compound  symmetry  system  theory  remark  result
rutile TiO₂ supercell (16 formula units) containing 1 interstitial H plus 1 B substituting for Ti  -  lowest-energy arrangement identified, unstressed, P1, a ≤ b in the ideal rutile setting, single-domain constant-strain response at 0 K  r2SCAN+rVV10 with PBEsol's Born charges and ε∞  this method missed its lab check; the rutile cell can't hold a distortion that may lower it; the cell is polar, so this may be a frozen ferroelectric's response; undoped rutile TiO2 comes out much too soft  mean static permittivity 140; static permittivity along a 119; static permittivity along b 130; static permittivity along c 170
clean Rh(111)  -  gain peak (mostly the C-H stretch of CH3 bonded to N; the lower in wavenumber of 2 such) in the infrared difference spectrum (after less before, reacting groups only, field normal to the surface, 20 cm-1 line width) of the step SiMe3(NMe2) → SiMe3* + NMe2*, simulation cell of 1.0 nm²  r2SCAN+rVV10  such values missed their lab check in r2SCAN+rVV10; the product may have lower forms  harmonic wavenumber 2831 cm-1
monoclinic HfO₂(-111) hydroxylated to 2.3 terminal OH/nm² and 2.3 bridging OH/nm²  -  reaction O-H* + O-SiH2(NEt2)* → (O)2SiH2* + HNEt2 (later ligand exchange; following O-H* + SiH2(NEt2)2 → O-SiH2(NEt2)* + HNEt2; the grafted Si is bonded to one O of the surface), simulation cell of area 1.31 nm²  transition-state theory on HSE06-D3(BJ)//r2SCAN+rVV10  r2SCAN+rVV10 missed its lab check on barriers; other bonds change too; the products lie above the transition state  log10 of the rate constant of crossing the barrier in s⁻¹ (100 °C) 4.1; log10 of the rate constant of crossing the barrier in s⁻¹ (200 °C) 6.0; log10 of the rate constant of crossing the barrier in s⁻¹ (300 °C) 7.2; log10 of the rate constant of crossing the barrier in s⁻¹ (400 °C) 8.1
4H-silicon carbide  -  Mo_Si center, 4H polytype, charge 0, spin 1, on the quasi-cubic site of Si, about C3v symmetry, nucleus: Si with 4 C at 1.86 to 1.89 Å, 3.12 Å from the atom with the most spin, mean of 9 alike  PBEsol on HSE06 geometries  -  net spin on the atom (in its Voronoi cell) 0.021 electrons
reaction AlH(CH3)2* → AlH(CH3)* + CH3* on Al-terminated RuAl(100) precovered with 2.5 (EtCp) per nm²  -  A = 1.61 nm²  RPBE//rev-vdW-DF2  the layer rearranges into a higher form than its reference, and a lower one may exist; the barrier may be too high, as the path starts above the reactants' lowest state; the search may have missed a lower arrangement of the layer; the barrier may be too low, as DFT didn't follow the whole path  reverse activation barrier from the separately adsorbed products 1.26 eV
ditungsten carbide (W₂C)  #162  Li_W center  r²SCAN  -  Bader charge of Li 0.86 e; magnetic moment of Li 0 μB; relaxation volume -1.8 Å³; shortest Li-C distance 2.08 Å
Y impurity replacing Hf at the 180° DW on (010) in the polar o-phase (Pca2_1) of HfO₂  -  tetragonal pattern retained, polar layers in registry, -2% biaxial strain perpendicular to the polar axis, charge state -1, defect at fractional (0, 0, 0) of the non-polar parent, 52 Å² of wall area per defect, wall motion with oxygen remaining inside its cation tetrahedron  LDA on r2SCAN+rVV10 geometries  not checked against measurements; may be far too low, as this method favours a form midway through the step  barrier for the same area of wall without the defect 0.064 eV
reaction Al(Me-amd)(CH3)* → Al(Me-amd)* + CH3* on Al-terminated Ni2Al3(10-11)  -  Me-amd: N,N'-dimethylacetamidinate  harmonic transition-state theory on RPBE//rev-vdW-DF2  the saddle has no imaginary mode on a rigid slab  log10 of the forward rate constant in s⁻¹ (200 °C) -6.0; log10 of the forward rate constant in s⁻¹ (300 °C) -2.9; log10 of the forward rate constant in s⁻¹ (400 °C) -0.7; log10 of the backward rate constant in s⁻¹ (300 °C, per site at unit coverages) 1.1